r2SCAN run on germanium in Fd-3m, no. 227, stretched along [111] with all other stress components relaxed to a constant 8 GPa hydrostatic pressure, stress and strain in excess of their hydrostatic values finished: bond length d of the most stretched Ge–Ge pair at a tensile strain of 12.5% = 2.588 Å, bond length d of the most stretched Ge–Ge pair at a tensile strain of 15% = 2.637 Å, bond length d of the most stretched Ge–Ge pair at a tensile strain of 17.5% = 2.685 Å, bond length d of the most stretched Ge–Ge pair at a tensile strain of 20% = 2.734 Å, bond length d of the most stretched Ge–Ge pair at a tensile strain of 22.5% = 2.786 Å, bond length d of the most stretched Ge–Ge pair at a tensile strain of 25% = 2.833 Å